Simulation summary

At the DD-PBE0 on HSE06 geometries level, the La_Hf defect in o-hafnium oxide (space group Pca2_1, orthorhombic) (charge 0, spin 1/2, about C1 symmetry, nucleus: Hf with 7 O at 2.03 to 2.27 Å, 4.01 Å from the atom with the most spin) (remark: a lower, rearranged state exists; the electron may be partly the host's own) shows a net unpaired spin inside the atomic Voronoi polyhedron of 0.008 electrons.
According to DD-PBE0 on HSE06 geometries, the V_Al–Hf_Al complex in wurtzite aluminum nitride (charge 0, spin 1, about Cs symmetry, nucleus: Hf with 5 N at 1.95 to 2.60 Å, part of the defect, 4.3 Å from the atom with the most spin) has a net unpaired spin inside the atomic Voronoi polyhedron of 0.004 electrons.
According to PBEsol on HSE06 geometries, the Ti_Si–Si_N complex in β-silicon nitride (charge +2, spin 3/2, on the N site with 3 Si at a mean 1.74 Å, about Cs symmetry, nucleus: Si with 4 N at 1.72 to 1.79 Å, 3.5 Å from the atom with the most spin, mean of 2 alike) (remark: the ground state is unsure) has a net unpaired spin inside the atomic Voronoi polyhedron of 0.006 electrons.
At the r2SCAN on HSE06 geometries level, the Sr_Hf–Si_Hf complex in HfZrO4 (HZO) (space group Pc, monoclinic) (polar orthorhombic phase, Hf and Zr in alternate (001) planes, charge -1, spin 1/2, about C1 symmetry, nucleus: Sr with 8 O at 2.35 to 2.93 Å, part of the defect, 4.54 Å from the atom with the most spin) (remark: this charge is never the stable one) shows a net unpaired spin inside the atomic Voronoi polyhedron of 0.005 electrons.